Computed values

Ca2Al3Si (P-6m2, hexagonal) by r2SCAN meta-GGA => theoretical density 2.19 g cm⁻³, energy of cohesion 3.59 eV/atom, density of states at the Fermi energy 0.417 per eV per atom
ordered W0.5Mo0.5Se2 (Pmma, orthorhombic) by r2SCAN meta-GGA => DOS effective mass of electrons mde 1.41 m_e, m*e along the lightest axis 0.66 m_e, electron effective mass in the heaviest direction 0.84 m_e, energy separation to the next conduction band at the CBM 0.15 eV, density of states effective mass of holes mdh 1.00 m_e, lowest hole effective mass in any crystal direction 1.00 m_e